Simulation summary

Compound  Space group  System  Functional  Result
Tc₂VGe  Fm-3m  -  r2SCAN+DMFT at 600 K with a fixed double counting, paramagnetic  DMFT bandgap Eg in the PM phase 0.0 eV; DMFT mass enhancement 1/Z 1.14; γ per formula unit (DMFT) 4.8 mJ/(mol K²); equal-time local moment from DMFT 1.665 Bohr magnetons; DMFT persistent local moment 0.07 Bohr magnetons
Ir₅Y₆  I4/mmm  double counting: fixed, bands: r2scan, kelvin: 600  r2SCAN+DMFT at 600 K with a fixed double counting, paramagnetic  DMFT bandgap Eg in the PM phase 0.0 eV; DMFT mass enhancement 1/Z 1.09; DMFT persistent local moment 0.10 Bohr magnetons; equal-time local moment from DMFT 1.268 Bohr magnetons
Fe₃Ti₅  P4/mmm  -  PBEsol+DMFT at 600 K with a fixed double counting, paramagnetic  DMFT bandgap Eg in the PM phase 0.0 eV; DMFT mass enhancement 1/Z 1.23; γ per formula unit (DMFT) 19.9 mJ/(mol K²); largest single-axis instantaneous local moment from dynamical mean-field theory 1.67 Bohr magnetons; largest PM-state long-lived site magnetic moment along one axis calculated with DMFT 0.20 Bohr magnetons
NiTi₂Si₂  C2/m  -  r2SCAN+DMFT at 600 K with a fixed double counting, paramagnetic  DMFT bandgap Eg in the PM phase 0.0 eV; DMFT mass enhancement 1/Z 1.17; largest single-axis instantaneous local moment from dynamical mean-field theory 1.62 Bohr magnetons; largest PM-state long-lived site magnetic moment along one axis calculated with DMFT 0.13 Bohr magnetons